DFT results

Calculations on BeRhKH6 [No. 149] with r2SCAN meta-GGA yield an energy of formation of -0.24 eV/atom.

With r2SCAN meta-GGA, we obtain for NiIrB [Fdd2] an energy of formation of -0.22 eV/atom.

Calculations on SnIn7 [No. 225] with r2SCAN meta-GGA yield an energy of formation of 0.03 eV/atom.

With r2SCAN+rVV10, we obtain for IrTi3Se8 [No. 166] an energy of formation of -1.02 eV/atom.